Computed values

r²SCAN+rVV10 predicts that the reaction Ge-H* + SiMe3(NMe2) → Ge-NMe2* + SiHMe3 (SiMe3(NMe2) = (dimethylamino)trimethylsilane) on Ge(100)-2×1:H, with a single H on every dimer atom (1.28 nm² cell) (remark: this method missed its lab check on barriers) has an activation barrier (from the adsorbed state) of 1.53 eV and a transition-state energy (relative to the separated reactants) of 1.07 eV.